Simulation summary

According to r2SCAN, the Sc3Zn5 (101) surface (space group No. 139) (terminated by a half-occupied layer of Sc, with Zn and Sc beneath) has an outward displacement of the outermost Sc atoms relative to the slab centre of -0.15 angstrom.

At the r2SCAN+rVV10 level, the PbSb2Te4 (0001) surface (space group No. 166) (Te-terminated, with Sb beneath) shows an outward displacement of the outermost Te atoms relative to the slab centre of -0.01 angstrom.

At the r2SCAN+U+rVV10 level, the β-Ni(OH)2 (0001) surface (H-terminated, with O beneath) shows an outward displacement of the outermost H atoms relative to the slab centre of -0.01 angstrom.

At the r2SCAN+rVV10 level, the (010) surface of TlNdP2S7 (space group P21/c) (ending in S over TlS) shows an outward displacement of the outermost S atoms relative to the slab centre of 0.12 angstrom.

At the r2SCAN+rVV10 level, the CuInTeS (001) surface (space group No. 24) (terminated by a half-occupied layer of Te, with In beneath) shows an outward displacement of the outermost Te atoms relative to the slab centre of -0.06 angstrom.

According to r2SCAN, the (010) surface of Sr2V2O7 (space group C2/m) (ending in Sr over 2 O) has an outward displacement of the outermost Sr atoms relative to the slab centre of -0.29 angstrom.

At the r2SCAN level, the Rb2Pb4O7 (010) surface (space group No. 2) (Rb2PbO2-terminated, with O beneath) shows an outward displacement of the outermost Rb atoms relative to the slab centre of -0.19 angstrom, an outward displacement of the outermost Pb atoms relative to the slab centre of 0.08 angstrom and an outward displacement of the outermost O atoms relative to the slab centre of -0.07 angstrom.

At the r2SCAN+rVV10 level, the C12H8Cl2FeN4 (001) surface (space group No. 14) (terminated by a half-occupied layer of H, with a half-occupied layer of H, C, CH, C, Cl, N, H, N, C, C, FeC2, C, C, N, H, N, Cl, C, CH, C, 2 H, 2 H and C beneath) shows an outward displacement of the outermost H atoms relative to the slab centre of -0.04 angstrom.

According to r2SCAN, the LaCF (001) surface (space group No. 12) (F-terminated, with La beneath) has an outward displacement of the outermost F atoms relative to the slab centre of -0.02 angstrom.

According to r2SCAN, the SrSeO3 (011) surface (space group No. 62) (O-terminated, with Sr beneath) has an outward displacement of the outermost O atoms relative to the slab centre of -0.07 angstrom.

According to r2SCAN+rVV10, the PtP2O6F2 (0001) surface (space group No. 147) (F-terminated, with P beneath) has an outward displacement of the outermost F atoms relative to the slab centre of 0.00 angstrom.

According to r2SCAN, the YTa6C3S6 (001) surface (space group No. 12) (terminated by a half-occupied layer of Y, with 3 S beneath) has an outward displacement of the outermost Y atoms relative to the slab centre of -0.29 angstrom.

According to r2SCAN, the (100) surface of KV4O8 (space group I4/m) (ending in half a plane of K over O) has an outward displacement of the outermost K atoms relative to the slab centre of -0.39 angstrom.

At the r2SCAN+rVV10 level, the Ag2TeS3 (010) surface (space group No. 36) (Ag2S2-terminated, with S beneath) shows an outward displacement of the outermost Ag atoms relative to the slab centre of -0.97 angstrom and an outward displacement of the outermost S atoms relative to the slab centre of 0.01 angstrom.

According to r2SCAN+rVV10, the AgCrP2S6 (100) surface (space group No. 13) (S-terminated, with 2 S beneath) has an outward displacement of the outermost S atoms relative to the slab centre of 0.04 angstrom.

At the r2SCAN level, the ErSF (100) surface (space group No. 129) (ErSF-terminated, with ErSF beneath) shows an outward displacement of the outermost Er atoms relative to the slab centre of -0.07 angstrom, an outward displacement of the outermost S atoms relative to the slab centre of 0.08 angstrom and an outward displacement of the outermost F atoms relative to the slab centre of 0.90 angstrom.

At the r2SCAN level, the Co8Pd (301) surface (space group No. 139) (Co8Pd-terminated, with Co8Pd beneath) shows an outward displacement of the outermost Co atoms relative to the slab centre of -0.09 angstrom and an outward displacement of the outermost Pd atoms relative to the slab centre of 0.12 angstrom.

At the r2SCAN level, the beta-ZnP2 (110) surface (terminated by 2 Zn, with ZnP beneath) shows an outward displacement of the outermost Zn atoms relative to the slab centre of -0.46 angstrom.

According to r2SCAN, the BaBPO5 (10-10) surface (space group No. 152) (terminated by a half-occupied layer of O, with a half-occupied layer of O and BaP beneath) has an outward displacement of the outermost O atoms relative to the slab centre of -0.14 angstrom.

At the r2SCAN level, the Ti3CuO (130) surface (space group No. 63) (Cu-terminated, with 3 Ti beneath) shows an outward displacement of the outermost Cu atoms relative to the slab centre of -0.16 angstrom.

According to r2SCAN, the (100) surface of TiNbC2 (space group P4/mmm) (ending in half a plane of NbC over TiC) has an outward displacement of the outermost Nb atoms relative to the slab centre of -0.24 angstrom and an outward displacement of the outermost C atoms relative to the slab centre of -0.13 angstrom.

At the r2SCAN+U level, the Cs2KMoF6 (100) surface (space group No. 225) (terminated by a half-occupied layer of Cs, with F beneath) shows an outward displacement of the outermost Cs atoms relative to the slab centre of -0.34 angstrom.

At the r2SCAN level, the BaZn2 (110) surface (space group No. 15) (Ba-terminated, with Zn beneath) shows an outward displacement of the outermost Ba atoms relative to the slab centre of 0.12 angstrom.

At the r2SCAN+rVV10 level, the C2H7GdO8S (001) surface (space group No. 2) (H-terminated, with H beneath) shows an outward displacement of the outermost H atoms relative to the slab centre of -0.29 angstrom.

At the r2SCAN level, the (001) surface of Tm2NiSn6 (space group Cmmm) (ending in half a plane of Tm2Sn2 over NiSn4) shows an outward displacement of the outermost Tm atoms relative to the slab centre of -0.33 angstrom and an outward displacement of the outermost Sn atoms relative to the slab centre of -0.10 angstrom.

According to r2SCAN, the (001) surface of Sc3Si (space group P42/n) (ending in Sc (out of ScSi) over Si (out of ScSi) and 2 Sc) has an outward displacement of the outermost Sc atoms relative to the slab centre of -0.26 angstrom.

According to r2SCAN, the (10-10) surface of YbZnIn (space group P63/mmc) (ending in ZnIn over 2 Yb) has an outward displacement of the outermost Zn atoms relative to the slab centre of 0.03 angstrom and an outward displacement of the outermost In atoms relative to the slab centre of 0.18 angstrom.

At the r2SCAN+U+rVV10 level, the C3H9F6N3O2V2 (010) surface (space group No. 17) (terminated by 2 H, with HC2 (out of H4C2), a half-occupied layer of H, a half-occupied layer of N, a half-occupied layer of H, 2 N, 3 H (out of H4C2), 2 F, C and 2 F beneath) shows an outward displacement of the outermost H atoms relative to the slab centre of -0.07 angstrom.

At the r2SCAN level, the Li4PbO4 (111) surface (space group No. 63) (O-terminated, with 3 Li beneath) shows an outward displacement of the outermost O atoms relative to the slab centre of 0.01 angstrom.

At the r2SCAN+rVV10 level, the PrYbSe3 (011) surface (space group No. 63) (Se-terminated, with Se, Se and Pr2Yb2 beneath) shows an outward displacement of the outermost Se atoms relative to the slab centre of -0.23 angstrom.

According to r2SCAN+U, the (101) facet of bavsiite (BaVSi2O7) (O-terminated, with O and V beneath) has an outward displacement of the outermost O atoms relative to the slab centre of -0.05 angstrom.

At the r2SCAN level, the LaSc(PO4)2 (01-12) surface (space group No. 164) (terminated by 2 O, with O beneath) shows an outward displacement of the outermost O atoms relative to the slab centre of 0.07 angstrom.